DFT results

We ran r2SCAN+rVV10 on Ca$_{2}$La$_{2}$MgTi$_{3}$O$_{12}$ (space group P1, #1) and found that its bulk modulus B is 171 GPa. When Ti2ZnN (space group P63/mmc) is calculated with GGA-PBEsol, the square-wire resistivity ρ (w = 8 nm, T = 300 K) is 39.6 micro-ohm cm. When TaVB$_{3}$ (space group Cmcm, #63) is calculated with r²SCAN, the bulk modulus B is 304 GPa. We ran r²SCAN on Sc$_{6}$MoO$_{12}$ (space group R$\bar{3}$, #148) and found that its lattice contribution to the thermal conductivity along a at 300 K (Boltzmann transport, r2SCAN functional) is 4.40 W m⁻¹ K⁻¹, its lattice thermal conductivity along the b axis at 300 K (BTE, r2SCAN) is 4.40 W m⁻¹ K⁻¹, its c-axis phonon thermal conductivity κ$_{ph}$ at T = 300 K (Boltzmann transport equation, r²SCAN meta-GGA) is 6.05 W m⁻¹ K⁻¹, its phonon mean-free-path at a normalised accumulated thermal conductivity of 0.5 at 300 K (Peierls–Boltzmann equation, r²SCAN) is 37.1 nm, its average LTC at 300 K excluding isotope scattering, from r2SCAN Boltzmann transport calculations is 4.96 W m⁻¹ K⁻¹ and its four-phonon scattering fraction for heat-carrying modes at 300 K from the Boltzmann transport equation with r2SCAN is 11.5 %. When spinel Y$_{2}$CdS$_{4}$ (space group Fd$\bar{3}$m, #227) is calculated with HSE06, the magnetization M is 0.00 μB per atom. We ran r2SCAN+U with independent particles and r2SCAN+U's gap, where absorption reaches 1 per μm on YCu$_{3}$O$_{2}$(SeO$_{3}$)$_{2}$Cl (space group Pmmn, #59) (remark: by direct transitions alone, 0.51 eV above the indirect gap) and found that its photon energy at which the absorption coefficient reaches 1 μm⁻¹ is 2.29 eV. When Bi2Fe4O9 (space group Pbam) is calculated with r2SCAN+U (remark: without scattering by spins), the a-axis lattice thermal conductivity κ$_{lat}$ at 300 K (r2SCAN+U, phonon BTE) is 3.14 W m⁻¹ K⁻¹, the r2SCAN+U phonon thermal conductivity in the b direction at 300 K from the Boltzmann transport equation is 3.80 W m⁻¹ K⁻¹, the c-axis lattice thermal conductivity at 300 K from the Boltzmann transport equation with r2SCAN+U is 4.21 W m⁻¹ K⁻¹, the largest principal value of the r2SCAN+U BTE lattice thermal conductivity tensor at 300 K is 4.21 W m⁻¹ K⁻¹ and the directionally averaged isotopically pure lattice thermal conductivity κ$_{lat}$ at 300 K from the Boltzmann transport equation with r²SCAN+U is 3.74 W m⁻¹ K⁻¹. When K$_{2}$PbIn$_{2}$O$_{6}$ (space group C2/m, #12) is calculated with derived from AMSET without the carriers' screening of phonons (r2SCAN's bands fitted to HSE06's, with spin-orbit coupling), and from the phonons' Boltzmann equation (r2SCAN), the ZT_max (n-type, T = 900 K, κ$_{ph}$ scaled from 300 K) is 0.1103. When CsTlSiS$_{3}$ (space group C2/m, #12) is calculated with G₀W₀@r2SCAN (with r2SCAN's spin-orbit coupling added), the theoretical lowest direct G₀W₀ quasiparticle gap including SOC is 4.43 eV and the lowest direct bandgap relative to the fundamental bandgap (one-shot GW with spin-orbit interaction) is 0.15 eV. When Al2GeS (space group I-42d) is calculated with AFQMC on cohesion (against r2SCAN), the change in cohesive energy on going from DFT to auxiliary-field QMC is 0.07 eV atom⁻¹. When Fe$_{3}$AlH (space group Pm$\bar{3}$m, #221) is calculated with r²SCAN, the magnetization M is 1.46 μB per atom. When Ni$_{5}$Zn$_{2}$Sn (space group Cmmm, #65) (spin-orbit: if heavy) is calculated with the Boltzmann equation for a metal (r2SCAN, scaled by Ziman's formula, with PBEsol's spin-orbit correction), the ρ$_{ph}$(77 K) from Ziman's formula (r2SCAN, with any SOC correction) is 2.01 micro-ohm cm. When Cu2AsS3 (space group Cmc21) is calculated with r²SCAN, the bulk modulus B is 61 GPa. We ran r2SCAN, for the best-conducting or the mean polarisation on Rh$_{2}$Sn (space group Pnma, #62) (remark: above a zero of ε1 at 3.71 eV that is too damped to count) and found that its lowest plasmon excitation energy (polarization-averaged or polarized along the best-conducting direction) is 19.64 eV. When Sn3Te4 (space group R-3m) (spin-orbit: if heavy) is calculated with the bands' velocities (r2SCAN, with PBEsol's spin-orbit correction), the plasma energy ħω_p calculated with r2SCAN, including any SOC shift is 2.82 eV. We ran r²SCAN on TiV6Mo5 (space group P3m1) and found that its atomic volume is 14.5 Å³/atom.